Computed values

rev-vdW-DF2 predicts that MnAsSe2S2 in P-1 has a volume per atom of 20 Å3/atom.